Calculated properties

formula & case & functional & remark & result \\
\hline
clean TiN(100) & bis(acetylacetonato)dicarbonylruthenium adsorbed on a full inhibitor layer of bis(dimethylamino)dimethylsilane (bound by SiMe2(NMe2)2 → SiC4H12N* + C2H6N*; 1.1 per nm²), less one molecule per cell,, in-plane cell area 1.78 nm² & optB88-vdW//r²SCAN+rVV10 & not checked against measurements & adsorption energy for molecular (undissociated) adsorption, negative if favourable -4.00 eV \\
clean (110) facet of W & tris(cyclopentadienyl)lanthanum adsorbed on a full inhibitor layer of butanethiol (bound by BuSH → C4H9S* + ½ H2; 6.1 per nm²), less one molecule per cell,, in-plane cell area 1.48 nm² & transition-state theory on r²SCAN+rVV10 & not checked against measurements; the reference layer relaxed to a lower form; with estimated vibrations & Arrhenius desorption activation energy of the intact molecule at 250 °C 0.68 eV; log₁₀ of the Arrhenius prefactor for desorption of the intact molecule, in s⁻¹, at 250 °C 17.6; log10 of the rate coefficient for molecular desorption in s⁻¹ at 150 °C 9.4; log10 of the rate coefficient for molecular desorption in s⁻¹ at 250 °C 11.0; log10 of the rate coefficient for molecular desorption in s⁻¹ at 350 °C 12.0 \\
a-SiO2 with a surface OH coverage of 4.1 per nm² & reaction O-H* + Mo(MeCp)(CO)2(NO) → O-Mo(CO)2(NO)* + MeCpH (Mo(MeCp)(CO)2(NO) = dicarbonyl(methylcyclopentadienyl)(nitrosyl)molybdenum) at a full inhibitor layer of (dimethylamino)trimethylsilane (bound by SiMe3(NMe2) + H* → SiC3H9* + C2H7N; 2.8 per nm²), in-plane cell area 1.45 nm² & rev-vdW-DF2//r²SCAN+rVV10 & not checked against measurements; a higher saddle may lie on the way; a structure isn't fully relaxed; from a constrained structure, not a true saddle; one patch of a glass that a learned potential made; the slab has a lower form & apparent barrier (transition state vs. separated reactants) 3.23 eV; ETS − EIS, with the adsorbed state as initial state (IS) 3.73 eV; ΔE‡ shift of the TS level by the inhibitor (inhibited − uninhibited, best site on each) 2.45 eV \\
a-HfO2 with a surface OH coverage of 6.7 per nm² & reaction [C8H17O3P]H* + HfCp(NMe2)3 → [C8H17O3P]Hf(C5H5)(NMe2)2* + HNMe2 (HfCp(NMe2)3 = (cyclopentadienyl)tris(dimethylamido)hafnium) at a full inhibitor layer of octylphosphonic acid (bound by OctPO3H2 + OH* → PC8H17O3* + H* + H2O; 5.0 per nm²), less one molecule per cell,, 1.19 nm² surface unit cell, gas-phase pressure of 10 Pa & transition-state theory on rev-vdW-DF2//r²SCAN+rVV10 & not checked against measurements; from a constrained structure, not a true saddle; one patch of a glass that a learned potential made; the final products' energy is unknown; the reference layer relaxed to a lower form; with estimated vibrations & lg(r_net / s⁻¹) per site, competing pathways excluded, T = 150 °C -62.1; lg(r_net / s⁻¹) per site, competing pathways excluded, T = 250 °C -51.6; lg(r_net / s⁻¹) per site, competing pathways excluded, T = 350 °C -44.5 \\
bare Ru(0001) & reaction [C3H4F3S]* + Hf(NMe2)4 → NMe2* + [C3H4F3S]Hf(NMe2)3 (Hf(NMe2)4 = tetrakis(dimethylamido)hafnium) at a full inhibitor layer of CF3C2H4SH (bound by CF3C2H4SH → C3H4SF3* + ½ H2; 5.7 per nm²), less one molecule per cell,, 1.57 nm² cell, gas at 10 Pa & transition-state theory on optB88-vdW//r²SCAN+rVV10 & not checked against measurements; a surface atom is drawn up, over an unknown barrier; from a constrained structure, not a true saddle; the final products' energy is unknown; the reference layer relaxed to a lower form; with estimated vibrations & lg(r_net / s⁻¹) per site, competing pathways excluded, T = 150 °C -59.1; lg(r_net / s⁻¹) per site, competing pathways excluded, T = 250 °C -49.1; lg(r_net / s⁻¹) per site, competing pathways excluded, T = 350 °C -42.2 \\
clean (111) facet of Cu & dicarbonyl(cyclopentadienyl)cobalt adsorbed on a full inhibitor layer of aniline (bound by aniline → C6H6N* + ½ H2; 5.4 per nm²), 1.48 nm² surface unit cell, gas-phase pressure of 10 Pa & transition-state theory on r²SCAN+rVV10 & not checked against measurements; with estimated vibrations & log10 of the fractional coverage of physisorbed or chemisorbed intact molecules in equilibrium with the gas at 250 °C, not counting reactions -10.0 \\